Calculated properties

We ran HSE06 on ZnAl4As4S (R3m) and found that its largest eigenvalue of the κ_l tensor at room temperature (HSE06 + BTE) is 21.55 W/m·K.